- Ga1 Rh2 Y2 [C2/c]: r²SCAN mean Bader charge on yttrium atoms 1.63 e, mean Bader charge on rhodium atoms -1.49 e, mean Bader charge on gallium atoms -0.28 e
- Sr2Ag2In3 [C2/m]: r²SCAN Sr-site Vzz -3.00 ×10²¹ V/m², ηQ(Sr) 0.91, magnitude of the Sr quadrupole coupling constant 22.1 MHz, position of the highest-frequency peak in the strontium NQR spectrum 3.43 MHz, Ag-site Vzz 6.62 ×10²¹ V/m², ηQ(Ag) 0.25
- Ru2 V1 W1 [P4/mmm]: r²SCAN interband ε2 at 3 eV 33, interband ε2 at 5 eV 13
- Al1 In2 Mg1 [P4mm]: r²SCAN V/N 22 A^3/atom
- wurtzite BP [P6₃mc]: r²SCAN elastic shear modulus 174 GPa, E-modulus 390 GPa, Poisson ratio (ν) 0.12, D_calc 2.97 g cm⁻³, bulk modulus (K) 170 GPa, universal anisotropy 0.15 [experiment: BP (F-43m): shear modulus = 136 GPa, Young's modulus = 324 GPa, Poisson's ratio = 0.19; BP (cubic, F-43m): density = 2.97 g/cm³ (theoretical density); BP (zincblende, F-43m): bulk modulus = 170 GPa]
- RbAgPuCl5 [C2/c]: r2SCAN+rVV10 shifted to the HSE06 gap direct absorption edge (α = 1 μm⁻¹) 3.54 eV, calculated energy difference ΔE (absorption onset minus band gap) 0.04 eV, direct absorption edge (α = 10 μm⁻¹) 5.90 eV, α_dir(589 nm) 0.00 per μm, ideal PCE at 0.5 μm absorber thickness (direct transitions only) 0.8 %
- Al1 Cu1 Gd1 [P6̄2m]: r²SCAN resistivity–mean free path product along the worst axis 25.3 ×10⁻¹⁶ Ω m², degree of spin polarization of the current -36 %
- Ag2 Cs3 F9 Pd1 [P3̄m1]: HSE calculated band-gap energy 0.6 eV